Calculated properties

| Compound | Case | Theory | Remark | EB(Rh 3d5/2) (EF = 0, calibrated to one experimental line) [eV] | Rh 3d5/2 BE shift from the substrate signal [eV] |
|---|---|---|---|---|---|
| bare Rh(111) | surface Rh atom (bonded to H and 9 Rh; level with the adsorbate-free surface's top heavy atom; one of 3 alike) beside reacted HI (split into I (on Rh) and H (on Rh)), coverage 1.01 per nm² | PBEsol ΔSCF on r2SCAN+rVV10 geometries | its lab check passed, but had no case like this; other products may be lower | 306.79 | -0.43 |